Calculated properties

Crystal; Space group; Case; Method; Remark; Result; measured
CaF₄Fe; #140; -; r2SCAN+U; has imaginary modes; "lowest phonon frequency ω_min (imaginary shown as negative) -74 1/cm; largest phonon frequency in the Brillouin zone 520 1/cm; maximum ω_LO(Γ) 520 1/cm"; -
O₃PbZr; #74; electron transport; HSE06 + spin-orbit coupling; -; "300 K Seebeck coefficient when doped to 1e+18 carriers per cubic centimeter -365 uV/K; 300 K Seebeck coefficient when doped to 1e+19 carriers per cubic centimeter -179 uV/K; 300 K Seebeck coefficient when doped to 1e+20 carriers per cubic centimeter -52 uV/K"; -
Sr2MgSb2; Cmc21; -; r²SCAN; signs depend on the cell's orientation; "second-order nonlinear coefficient d33 -16.4 pm/V; second-order nonlinear coefficient d32 -12.4 pm/V; second-order nonlinear coefficient d31 9.34 pm/V"; -
NbPd₂Sn₂Y; #31; p-type conduction; HSE06 + spin-orbit coupling; -; "900 K Seebeck coefficient when doped to 1e+18 carriers per cubic centimeter -95 uV/K; 900 K Seebeck coefficient when doped to 1e+19 carriers per cubic centimeter 157 uV/K; 900 K Seebeck coefficient when doped to 1e+20 carriers per cubic centimeter 324 uV/K; 900 K Seebeck coefficient when doped to 1e+21 carriers per cubic centimeter 159 uV/K"; -
α-MnSe; Fm-3m; at 300 K; r²SCAN; -; "third-order anharmonic force in classically sampled thermal configurations as a percent of the harmonic force 25; percentage contribution of four-phonon processes to the scattering of heat-carrying phonons 23; percent of lattice heat conduction due to interband phonon tunneling 4"; -
BeCdTe₂; #26; -; r2SCAN+rVV10 and r2SCAN; -; "Frohlich constant for electrons 0.520; conduction-band polaron binding energy 14 meV; polaronic electron mass 0.37 m₀; Frohlich coupling strength for holes 0.582; E_b (hole polaron) 16 meV; m_pol (holes) 0.44 m₀"; -
MgO₁₂W₄; #1; -; r2SCAN+U and HSE06; -; static dielectric constant 39.2; -
palladseite (Pd₁₇Se₁₅); -; -; r²SCAN; -; "largest phonon frequency in the Brillouin zone 254 1/cm; phonon band centre 148 1/cm; T_D derived from the average phonon frequency 283 K; width of the widest forbidden frequency range between phonon bands 0 1/cm; zero-point energy (ZPE) 27.4 meV atom⁻¹; c_v at 298 K 0.254 J g⁻¹ K⁻¹"; Debye temperature 233.3 K (polycrystal, calorimetric, heat capacity)
Li₂NiO₃; #12; -; r2SCAN+U; -; "per-axis rms displacement of Li atoms from equilibrium at 298 K 0.105 Å; per-axis rms displacement of Ni atoms from equilibrium at 298 K 0.051 Å; per-axis rms displacement of O atoms from equilibrium at 298 K 0.067 Å"; -
Ag₃Ge₃P₆Sn₂; #217; -; r²SCAN; -; "average linear coefficient of thermal expansion (CTE) at 1000 K 12.0 ×10⁻⁶ K⁻¹; average linear coefficient of thermal expansion (CTE) at 1300 K 12.1 ×10⁻⁶ K⁻¹"; -
O₇Sn₂Sr₃; #139; electron transport; r2SCAN + spin-orbit coupling; -; "largest ratio of power factor to scattering time at 300 K 2.5 ×10¹⁰ W/(m K² s); largest ratio of power factor to scattering time at 600 K 6.9 ×10¹⁰ W/(m K² s); largest ratio of power factor to scattering time at 900 K 12 ×10¹⁰ W/(m K² s)"; -
pyrite-type As₂Si; -; -; HSE06 + spin-orbit coupling; -; "intrinsic Seebeck coefficient at 300 K 6 uV/K; intrinsic Seebeck coefficient at 600 K 11 uV/K; intrinsic Seebeck coefficient at 900 K 12 uV/K"; -
GaKO₆Se₂; #62; 300 K; r²SCAN; -; "median MFP of heat-carrying phonons 11 nm; median velocity of the phonons responsible for heat conduction 2.4 km/s; median relaxation time of heat-carrying phonons 5.1 ps"; -
BaBi₂MgSr; #36; -; r2SCAN and r2SCAN+rVV10; signs depend on the cell's orientation; "electronic term of the EO tensor element r23 -0.81 pm/V; electronic term of the EO tensor element r33 0.64 pm/V; electronic term of the EO tensor element r42 -0.82 pm/V; electronic term of the EO tensor element r13 0.17 pm/V; electronic term of the EO tensor element r51 0.17 pm/V"; -
Br₃Cr; #148; 300 K; r2SCAN+U+rVV10; -; "κ_L,a 5.7 W/m-K; b-axis lattice thermal conductivity 5.7 W/m-K; lattice thermal conductivity along the c axis 0.82 W/m-K"; -
Ba₂HfO₄; #139; -; r²SCAN; -; "u_rms,∥c(Ba, 298 K) 0.073 Å; r.m.s. amplitude of thermal vibration of Ba transverse to the c-axis at T = 298 K 0.089 Å; u_rms,∥c(Hf, 298 K) 0.067 Å; r.m.s. amplitude of thermal vibration of Hf transverse to the c-axis at T = 298 K 0.054 Å; u_rms,∥c(O, 298 K) 0.094 Å; r.m.s. amplitude of thermal vibration of O transverse to the c-axis at T = 298 K 0.104 Å"; -